First-principles data

1. FeCoNi4 (Pmmm): r2SCAN magnetic moment 1.2 μB per atom
2. orthorhombic Ta2PtSi2 (Immm, No. 71), same cell size and shape as Zr2PtSi2: OFR2 calculated band gap 0.0 eV
3. trigonal Sn3SeTe2 (P-3m1, No. 164), uniaxially strained by +1% along [0001]: PBEsol (remark: without LO-TO splitting) highest zone-center phonon 142 cm⁻¹
4. monoclinic Ti8Si2C3N (Cm, No. 8), under +1.5% shear between [001] and [010]: GFN1-xTB (tight binding) energy relative to the unstrained cell 0.753 meV/atom, shear stress 1.322 GPa
5. trigonal Sn4Pb (P-3m1, No. 164): HSE06 density of states within about 0.2 eV of the Fermi level 0.481 states/eV per atom
6. BeHg2Zn2Se5 (R3m): MS0 (remark: doubtful: the gap is so narrow that the bands may be inverted) hole mass (harmonic mean over directions) 0.124 m_e
7. tetragonal KCaTi2O6 (P4/mmm, No. 123): r2SCAN density of states within about 0.2 eV of the Fermi level 0.440 states/eV per atom
8. trigonal Cd2SeTe (P3m1, No. 156), (11-20) in-plane biaxial strain of +3%: PBEsol volume 32 Å³ per atom
9. SrAlB2O6 (R-3), at 8 GPa: LDA density of states within about 0.2 eV of the Fermi level 0.768 states/eV per atom
10. tetragonal NaBa2PtO6 (P4/mmm, No. 123): r2SCAN formation energy -1.4 eV per atom
11. CuHg2GaSe4 (Ama2): PET-OMat-S (machine-learned potential) volume 26 Å³ per atom
12. Nb4W5 (I4/mmm), +3.6% uniaxial strain along [110]: vdW-DF-C09 calculated band gap 0.0 eV